DFT results

| formula | space group | method | remark | magnetic moment [μB per atom] |
|---|---|---|---|---|
| Ba2GdMoO6 | C2/m | r2SCAN+U | - | 0.0 |
| orthorhombic sodium fluoborate | - | HSE06 | - | 0.0 |
| AlNi2Y2 | Immm, orthorhombic | r2SCAN+rVV10 | - | 0.0 |
| Eu2Ge | Pnma, orthorhombic | PBE | - | 4.7 |
| MnSe2O5 | Pbcn, orthorhombic | r2SCAN+U | - | 0.0 |
| CdSr2I6 | P-31m, trigonal | r2SCAN+rVV10 | - | 0.0 |
| TiCu3LiS4 | P-43m, cubic | PBE | - | 0.0 |
| Li5HF6 | P1, triclinic | HSE06 | - | 0.0 |
| Fe2LiNaO4 | P4122, tetragonal | r2SCAN+U | - | 0.0 |
| Li2NaCs2I5 | C2/m, monoclinic | r2SCAN+rVV10 | - | 0.0 |
| Cr2V2N5 | I4/mmm | r2SCAN | - | 0.1 |
| LuLiRb2Sb2 | Ibam, orthorhombic | r2SCAN | - | 0.0 |
| YCr3Ti4O12 | Im-3 | r2SCAN+U | the magnetic order is undecided | 0.2 |
| CuAgK2O4 | Pmmm, orthorhombic | r2SCAN+rVV10 | - | 0.0 |
| CoAgF3 | Imma, orthorhombic | r2SCAN+U | - | 0.0 |
| boric oxide | Ccc2, orthorhombic | r2SCAN | - | 0.0 |
| LaNbO4 | I41/a | HSE06 | - | 0.0 |
| SnNb3S6 | P6322 | r2SCAN | - | 0.0 |
| MnCuNaTe2 | P3m1, trigonal | r2SCAN | - | 0.0 |
| LiAlSi2O6 | I-4 | r2SCAN+D4 | - | 0.0 |
| Cu4Na2S3 | C2/m, monoclinic | PBE | - | 0.0 |
| PaVB4 | Cmmm | r2SCAN | - | 0.0 |
| Pb3K | Pm-3m, cubic | r2SCAN | - | 0.0 |
| cubic cadmium(II) fluoride | - | HSE06 | - | 0.0 |